First-principles data

r²SCAN+rVV10 gives the reaction Hf(NMe2)4 → HfC8H24N4(H)* (in which the surface's O-H bond parts, with what it took from the surface in brackets; Hf(NMe2)4 = tetrakis(dimethylamido)hafnium) at a full inhibitor layer of pinacolborane (bound by HBpin + H* → BC6H12O2* + H2; 3.3 per nm²) on amorphous HfO₂ with 6.7 OH/nm² (supercell area of 1.19 nm²) (remark: one patch of a glass that a learned potential made) a Bader partial charge on the reacting O atom in the transition-state structure of -1.34 e, a Bader partial charge on the reacting H atom in the transition-state structure of 0.54 e and a Bader partial charge on the reacting N atom in the transition-state structure of -1.18 e. r²SCAN+rVV10 gives the reaction [C5H7O2]* + Ru(cymene)(chd) → [C5H7O2]Ru(cymene)* + chd (Ru(cymene)(chd) = (1,3-cyclohexadiene)(p-cymene)ruthenium) at a full inhibitor layer of acetylacetone (enol) (bound by Hacac → C5H7O2* + ½ H2; 3.4 per nm²), less one molecule per cell, on clean TiN(100) (supercell area of 1.78 nm²) (remark: not checked against measurements; a higher saddle may lie on the way; from a constrained structure, not a true saddle; its electronic state is in doubt) an ETS − EIS, with the adsorbed state as initial state (IS) of 2.84 eV.